- Sc5Pd2Bi (I4/mcm): r²SCAN volume per atom 21.6 Å³ per atom